Calculated properties

Formula	Case	Method	Remark	log10(k_des/s⁻¹) at 200 °C	log10(k_des/s⁻¹) at 300 °C	log10(k_des/s⁻¹) at 400 °C
N2 adsorbed on the Cu(111) surface	-	detailed balance with unit sticking on r²SCAN+rVV10//rev-vdW-DF2	the same calculation in rev-vdW-DF2 missed its lab check on binding energies	12.2	12.2	12.2
Si3H8 adsorbed on Ti5Si3(0001) exposing both Si and Ti atoms	-	detailed balance with unit sticking on r²SCAN+rVV10//rev-vdW-DF2	the same calculation in rev-vdW-DF2 missed its lab check on binding energies; run without spin, with rev-vdW-DF2's change with spin added; the program warned about an electronic state	-10.8	-5.8	-2.3
cyclic adsorbate cyclo[CH2CH2CH2CH2CHCH] on an Ir(111) slab	-	detailed balance with unit sticking on rev-vdW-DF2	this method missed its lab check on binding energies	3.1	5.7	7.5
O2 adsorbed on Si-terminated MnP-type RhSi(011) (axes b < a < c)	-	detailed balance with unit sticking on optB88-vdW//rev-vdW-DF2	the same calculation in rev-vdW-DF2 missed its lab check on binding energies	-8.6	-4.3	-1.3
AlH2(N(CH3)2) adsorbed on W(110)	-	detailed balance with unit sticking on optB88-vdW//rev-vdW-DF2	the same calculation in rev-vdW-DF2 missed its lab check on binding energies	-16.0	-10.0	-5.9
Al(CH3)BrCl on Al-terminated Al3Ti(110)	-	detailed balance with unit sticking on optB88-vdW//rev-vdW-DF2	the same calculation in rev-vdW-DF2 missed its lab check on binding energies	-1.2	2.0	4.2
cyclic adsorbate cyclo[C(CH2CH3)CH2CH2CH2CH] on a Ni(111) slab	-	detailed balance with unit sticking on optB88-vdW//rev-vdW-DF2	the same calculation in rev-vdW-DF2 missed its lab check on binding energies	6.5	8.5	9.9
CH3CH2CH3 adsorbed on the Ru(10-11) surface	-	detailed balance with unit sticking on rev-vdW-DF2	this method missed its lab check on binding energies	10.6	11.3	11.9
MoO2Cl2 adsorbed on the Mo(321) surface	-	detailed balance with unit sticking on rev-vdW-DF2	this method missed its lab check on binding energies; some starts fell apart, so it may be short-lived	-46.7	-35.4	-27.5
SiCl3N(C(CH3)(NCH3))(CH3) adsorbate on Ni–Si-terminated NiSi(111)	-	detailed balance with unit sticking on optB88-vdW//rev-vdW-DF2	the same calculation in rev-vdW-DF2 missed its lab check on binding energies; a lower, chelated state may have been missed	6.5	9.0	10.6
AlHBr2 adsorbed on Al/Sc-terminated Al3Sc(111)	-	detailed balance with unit sticking on rev-vdW-DF2	this method missed its lab check on binding energies; some starts fell apart, so it may be short-lived	-3.3	0.1	2.5
OCHCHCO adsorbed on Co(0001)	-	detailed balance with unit sticking on rev-vdW-DF2	this method missed its lab check on binding energies	-2.7	1.0	3.7
CH3NCH2 on Si-terminated Mo3Si(110)	-	detailed balance with unit sticking on RPBE//rev-vdW-DF2	the same calculation in rev-vdW-DF2 missed its lab check on binding energies	11.7	12.8	13.5
CO adsorbed on Al-terminated θ-CuAl2(001)	-	detailed balance with unit sticking on optB88-vdW//rev-vdW-DF2	the same calculation in rev-vdW-DF2 missed its lab check on binding energies	7.9	9.5	10.5
Si-terminated NiSi2(111) slab with adsorbed cyclo[CH2CH2CH2CHCH]	-	detailed balance with unit sticking on optB88-vdW//rev-vdW-DF2	the same calculation in rev-vdW-DF2 missed its lab check on binding energies	5.5	7.7	9.2
CH2CHCHCO adsorbed on the Rh(211) surface	-	detailed balance with unit sticking on rev-vdW-DF2	this method missed its lab check on binding energies	-14.1	-8.3	-4.3
atomic Cl adsorbed on Si-terminated CoSi2(111)	-	detailed balance with unit sticking on RPBE//rev-vdW-DF2	the same calculation in rev-vdW-DF2 missed its lab check on binding energies	-14.5	-9.4	-5.9
SiI3OC(CH3)(CHC(CH3)(O)) on CoSi(100) terminated by both Co and Si	-	detailed balance with unit sticking on rev-vdW-DF2	this method missed its lab check on binding energies; a lower, chelated state may have been missed	-9.3	-4.1	-0.6
PH3 on (110)-oriented tetragonal MoSi2 with a mixed Mo/Si terminating layer	-	detailed balance with unit sticking on RPBE//rev-vdW-DF2	the same calculation in rev-vdW-DF2 missed its lab check on binding energies	5.7	7.4	8.5
Ru(dmbd)(CO)3 adsorbed on Ru/Si-terminated CsCl-type RuSi(110)	dmbd: 2,3-dimethylbutadiene	detailed balance with unit sticking on optB88-vdW//rev-vdW-DF2	the same calculation in rev-vdW-DF2 missed its lab check on binding energies	8.5	10.0	11.1
Mo/N-terminated β-Mo2N(001) with adsorbed CH3	-	detailed balance with unit sticking on RPBE//rev-vdW-DF2	the same calculation in rev-vdW-DF2 missed its lab check on binding energies	-0.2	2.6	4.6
SiH3F(ads) on Si-terminated TiSi2(111), C54 phase	-	detailed balance with unit sticking on optB88-vdW//rev-vdW-DF2	the same calculation in rev-vdW-DF2 missed its lab check on binding energies; some starts fell apart, so it may be short-lived	11.9	12.5	12.9
SiBr2Cl2 surface species on an WSi2(112) slab (tetragonal, Si-terminated)	-	detailed balance with unit sticking on rev-vdW-DF2	this method missed its lab check on binding energies	12.4	13.1	13.6
CH3NH2 on the silicon-terminated PtSi(011) surface, Miller index referred to axes b < a < c	-	detailed balance with unit sticking on RPBE//rev-vdW-DF2	the same calculation in rev-vdW-DF2 missed its lab check on binding energies	8.2	9.7	10.6